First-principles data

Compound  Space group  Case  Theory  Mean distance to the nearest neighbour [Å]  Distance between the film's outermost nuclei [Å]  Shortest distance between two atoms [Å]
HfTe₂  Fd3̄m, cubic  (001) surface, 5.6 Å film  r²SCAN  2.768  3.395  2.767